HSE06 run on CdInPS (#160), uniaxial strain ∥ [0001]: -2.4% finished: calculated VBM–CBM gap = 1.67 eV